We ran revTPSS on HfSiO4 (space group No. 109) (at a pressure of 15 GPa) and found that its direction-averaged hole mass mh (harmonic mean) is 1.610 m_0. In the lab, TiO2 (anatase, I41/amd) shows a hole mass of 0.8 m_e. We ran DFT-LDA on TiO2 (space group No. 180) (remark: doubtful) and found that its direction-averaged hole mass mh (harmonic mean) is 1.658 m_0.